We ran HSE06 on r2SCAN geometries on a Ga atom (bonded to 4 O; 3.43 Å from the defect) at an O vacancy (charge 0; the missing O was bonded to 3 Ga; nearest metals Ga at 1.7 Å, Ga at 2.2 Å, Ga at 2.2 Å, Ga at 3.4 Å and Ga at 3.5 Å) in amorphous indium gallium oxide with an atomic In:Ga ratio of 1:5 (remark: such values missed their lab check; a learned potential made the glass; includes a lasting rearrangement of the glass; the sign means little, as η is near 1) and found that its ⁷¹Ga QCC (C_Q) is -14.1 MHz. When a Ga atom (with a share of the trapped electrons; neighbours O at 1.89, 1.95 and 1.96 Å; nearest metal Ga at 2.49 Å; 2.61 Å from the defect) at interstitial H (charge -1; as a hydroxyl; nearest metals Zn at 2.3 Å, Ga at 2.6 Å, In at 2.7 Å, In at 2.7 Å and In at 2.8 Å) in a-InGaZnO (In:Ga:Zn = 1:2:1) is calculated with LAK on r2SCAN geometries (remark: such values missed their lab check; a learned potential made the glass; metals trap two of the electrons, and in HSE06 such forms are almost never as stable as charge +1; includes a lasting rearrangement of the glass), the ⁷¹Ga QCC (C_Q) is -27.2 MHz and the electric field gradient asymmetry parameter is 0.66. When a Ga atom (bonded to 4 O at 1.78 to 1.87 Å) in amorphous gallium zinc oxide with an atomic Ga:Zn ratio of 5:1 (defect-free, quenched sample 5) is calculated with LAK on r2SCAN geometries (remark: such values missed their lab check; a learned potential made the glass; the sign means little, as η is near 1), the ⁷¹Ga QCC (C_Q) is -16.4 MHz. We ran LAK on r2SCAN geometries on a Ga atom (bonded to 4 O at 1.79 to 1.90 Å) in amorphous indium gallium oxide with an atomic In:Ga ratio of 1:2 (defect-free, quenched sample 6) (remark: such values missed their lab check; a learned potential made the glass; the sign means little, as η is near 1) and found that its ⁷¹Ga QCC (C_Q) is -28.0 MHz. When a Ga atom (bonded to 4 O; to 5 O without the defect; 2.11 Å from the defect) at an O vacancy holding two H (charge +2; as one H on metal and a hydroxyl; the missing O was bonded to 1 In and 2 Ga; nearest metals Ga at 2.0 Å, Ga at 2.1 Å, In at 2.4 Å, In at 3.0 Å and Ga at 3.7 Å) in amorphous indium gallium oxide with an atomic In:Ga ratio of 2:1 is calculated with HSE06 on r2SCAN geometries (remark: such values missed their lab check; a learned potential made the glass), the ⁷¹Ga QCC (C_Q) is 19.9 MHz. We ran r²SCAN on a Ga atom (bonded to 4 O; 3.75 Å from the defect) (the lower in coupling of 2 such) at an O vacancy holding one H (charge -1; as H on metal; the missing O was bonded to 2 In and 1 Ga; nearest metals In at 2.0 Å, In at 2.1 Å, Ga at 2.1 Å, Zn at 2.7 Å and Zn at 3.2 Å) in a-InGaZnO (In:Ga:Zn = 2:1:1) (remark: such values missed their lab check; a learned potential made the glass; it may ionize in a larger cell; metals trap two of the electrons, and in HSE06 such forms are almost never as stable as charge +1) and found that its ⁷¹Ga QCC (C_Q) is -5.1 MHz and its electric field gradient asymmetry parameter is 0.49. When a Ga atom (bonded to 4 O; 3.83 Å from the defect) at an O vacancy with one H 2.2 Å away (charge -1; as H on metal; the missing O was bonded to 2 Ga and 2 Zn; the metals nearest to the vacant site are Ga at 1.4 Å, Ga at 1.6 Å, Zn at 2.1 Å, Zn at 2.6 Å and Zn at 2.7 Å) in amorphous gallium zinc oxide with an atomic Ga:Zn ratio of 1:1 is calculated with LAK on r2SCAN geometries (remark: such values missed their lab check; a learned potential made the glass; metals trap two of the electrons), the ⁷¹Ga QCC (C_Q) is 23.8 MHz. When a Ga atom (bonded to 5 O; 3.74 Å from the defect) at an O vacancy (charge +2; the missing O was bonded to 4 Ga; nearest metals Ga at 2.1 Å, Ga at 2.2 Å, Ga at 2.3 Å, Ga at 2.5 Å and Ga at 3.4 Å) in non-crystalline Ga2O3 is calculated with LAK on r2SCAN geometries (remark: such values missed their lab check; a learned potential made the glass), the ⁷¹Ga QCC (C_Q) is 16.2 MHz.